Simulation summary

HSE06 + one-dimensional multiphonon theory gives a vanadium-on-silicon substitution in 4H-SiC (Si_k site, net magnetic moment 0 μB when the charge is +1 and 1 μB when it is 0) (remark: from an extrapolated curve; other routes probably dominate; such values missed their lab check badly, and real capture can be far faster) a direct multiphonon capture cross-section at 300 K (electron capture at charge +1) of 3e-23 cm², a direct multiphonon capture cross-section at 150 K (electron capture at charge +1) of 3.8e-23 cm², a direct multiphonon capture cross-section at 450 K (electron capture at charge +1) of 5.6e-23 cm², a direct multiphonon capture coefficient at 300 K (electron capture at charge +1) of 5.9e-16 cm³/s and an activation energy of the capture cross-section near 300 K (electron capture at charge +1) of 0.02 eV.